First-principles data

Crystal, Functional, Length of the new tungsten–hydrogen bond in the first reaction product [angstrom], Mayer bond order (MBO) of the newly formed W–H bond in the first product, "q_W (Hirshfeld, product 1) [e]", "Al-Cl distance (new bond, second product) [angstrom]", MBO of the newly formed Al–Cl bond in product 2, Hirshfeld charge of the aluminum atom in the second product [e]
the gas-phase ligand exchange WH2Cl3 + AlH3 → WH3Cl2 + AlH2Cl, ωB97X-D3(BJ), 1.68, 0.91, 0.41, 2.10, 1.18, 0.52